Computed values

r2SCAN+SOC predicts that C$_\text{S}$ in V$_{5}$S$_{4}$ (I4/m, no. 87) (1 out of 12) (remark: doubtful: it includes the strain energy of another functional's geometry) has a substitution energy E$_{sub}$ of 2.21 eV.
DFT (PBEsol) gives Hg$_{2}$Mg$_{7}$ZnSe$_{2}$Te$_{8}$ (Cm, no. 8) a hole eff. mass (directional harmonic avg.) of 0.200 m_e and a ΔH$_{mix}$ relative to HgZn$_{4}$SeTe$_{4}$ (R3m) and HgMg$_{4}$SeTe$_{4}$ (R3m) of 1.224 meV atom⁻¹.
DFT-LDA predicts that Sn$_{2}$GeSSe$_{5}$ (P3m1, no. 156) has a calculated E$_{gap}$ (HOMO-LUMO) of 0.000 eV.
r2SCAN meta-GGA predicts that the (100) surface of Ir2Pt (I4/mmm) (5.5 Å film) has an E$_{surf}$ of 2.70 J m-2.
DFT (PBEsol) predicts that N$_\text{S}$ in Na$_{2}$CdSTe (P3m1, no. 156) (N doping level: 25%) has a total spin magnetic moment of the cell of 1 μ_B and a maximum local spin moment of 0.724 μ_B.
DFT (PBEsol) gives MgPdNiIn (F-43m) a Poisson's ratio (Hill) of 0.376.
r2SCAN meta-GGA gives HfTi$_{2}$Ni$_{2}$Si$_{3}$ (Pm, no. 6) a density of states within about 0.4 eV of the Fermi energy of 0.778 states/eV per atom.
HSE06 hybrid DFT gives Cl$_\text{S}$ (site 1 of 2) in MgCu$_{2}$SiS$_{3}$Se (Cm, no. 8) (1 out of 15) a calculated largest energy gap near the Fermi level of 1.422 eV, a calculated E$_{gap}$ (HOMO-LUMO) of 1.422 eV, a total spin magnetic moment of the cell of 1 μ_B and a maximum local spin moment of 0.267 μ_B.
HSE06 hybrid DFT predicts that a (10$\bar{1}$0) slab of Hf$_{3}$RhAu$_{2}$Al$_{3}$ (P$\bar{6}$2m, no. 189) (film thickness 17.3 Å) (remark: doubtful: it includes the strain energy of another functional's geometry) has an E$_{surf}$ of 2.05 J m-2.
MGGAC gives cobaltic chloride (P$\bar{3}$1m, no. 162) a calculated bandgap energy of 2.23 eV.
DFT (PBEsol) gives a neutral Si vacancy (next to 5 Hf, 1 Mo and 3 Ta) in Hf2TaMoSi2 (Pmn21) (24-atom cell) a density of states within about 0.4 eV of the Fermi energy of 0.484 states/eV per atom.
DFT (PBEsol) predicts that a (010) slab of MgCdS$_{2}$ (Pmc2$_{1}$, no. 26) (film thickness 21.1 Å) has an E$_{vac}$ − E$_{CBM}$ of 4.29 eV.